Simulation summary

a free-standing (001) film of 4 cation layers cut from non-polar orthorhombic (Pbcn) HfO2, indexed on a 4.9 × 5.7 × 5.2 Å cell, bare / one-shot HSE06 on r2SCAN+rVV10 orbitals and geometries (remark: this method missed its lab check; the k-mesh can miss a band edge) / ionisation energy I from bulk E<sub>v</sub> (mean of top and bottom faces): 8.44 eV
unsupported 8-cation-layer (101) slab cleaved from ferroelectric o-Hf<sub>0.5</sub>Zr<sub>0.5</sub>O<sub>2</sub> (Pca21), bare slab strained biaxially to +3%, with c as the polar axis and Hf planes alternating with Zr planes / r2SCAN+rVV10 (remark: the same calculation in HSE06 missed its lab check; it may have no barrier to the lower form; only metastable; the k-mesh can miss a band edge) / ionisation potential from the bulk valence band maximum at the positively polarised face: 5.87 eV / bulk-referenced ionization potential of the negatively polarized surface: 6.94 eV